- Hf2Al6Si in C2/m: r2SCAN reflectance at 450 nm 64 %, reflectance at 550 nm 60 %, reflectance at 633 nm 62 %, reflectance at 650 nm 63 %
- CO$_2$Ti$_6$ in Pnnm, orthorhombic: r2SCAN reflectance at 450 nm 47 %, reflectance at 550 nm 49 %, reflectance at 633 nm 48 %, reflectance at 650 nm 49 %
- BaCuAgSn2 in I-4m2: r2SCAN reflectance at 450 nm 50 %, reflectance at 550 nm 45 %, reflectance at 633 nm 45 %, reflectance at 650 nm 46 %
- AlNi$_2$Y$_2$ in Immm, orthorhombic: r2SCAN reflectance at 450 nm 54 %, reflectance at 550 nm 55 %, reflectance at 633 nm 55 %, reflectance at 650 nm 56 %
- AgCu$_4$Ge$_3$Sr$_2$ in P-4m2, tetragonal: r2SCAN reflectance at 450 nm 49 %, reflectance at 550 nm 54 %, reflectance at 633 nm 60 %, reflectance at 650 nm 60 %
- Pd$_2$Y$_3$Zn in P-3m1, trigonal: r2SCAN reflectance at 450 nm 29 %, reflectance at 550 nm 44 %, reflectance at 633 nm 51 %, reflectance at 650 nm 52 %
- As$_3$Ge$_3$Ti$_{10}$ in P-62m, hexagonal: r2SCAN reflectance at 450 nm 45 %, reflectance at 550 nm 52 %, reflectance at 633 nm 50 %, reflectance at 650 nm 52 %
- IrPd$_3$Ti$_8$ in P4/mmm, tetragonal: r2SCAN reflectance at 450 nm 56 %, reflectance at 550 nm 61 %, reflectance at 633 nm 60 %, reflectance at 650 nm 60 %
- Mo2CrB2 in Immm: r2SCAN reflectance at 450 nm 53 %, reflectance at 550 nm 54 %, reflectance at 633 nm 55 %, reflectance at 650 nm 55 %
- Y4PtZn3 in P4/mmm: r2SCAN reflectance at 450 nm 44 %, reflectance at 550 nm 47 %, reflectance at 633 nm 51 %, reflectance at 650 nm 51 %
- Al$_3$Au$_5$Sr in Cmcm, orthorhombic: r2SCAN reflectance at 450 nm 57 %, reflectance at 550 nm 68 %, reflectance at 633 nm 69 %, reflectance at 650 nm 69 %
- NiTi$_4$Zn$_5$ in P4/mmm, tetragonal: r2SCAN reflectance at 450 nm 50 %, reflectance at 550 nm 49 %, reflectance at 633 nm 52 %, reflectance at 650 nm 52 %
- CrIr$_2$Ti$_3$ in Cmmm, orthorhombic: r2SCAN reflectance at 450 nm 56 %, reflectance at 550 nm 63 %, reflectance at 633 nm 62 %, reflectance at 650 nm 62 %
- CHf$_4$NS$_2$ in P-3m1, trigonal: r2SCAN reflectance at 450 nm 47 %, reflectance at 550 nm 53 %, reflectance at 633 nm 55 %, reflectance at 650 nm 55 %
- Ga$_6$InMg in Pmm2, orthorhombic: r2SCAN reflectance at 450 nm 81 %, reflectance at 550 nm 81 %, reflectance at 633 nm 81 %, reflectance at 650 nm 81 %
- AgZn$_2$ in Cm, monoclinic: r2SCAN reflectance at 450 nm 71 %, reflectance at 550 nm 65 %, reflectance at 633 nm 62 %, reflectance at 650 nm 63 %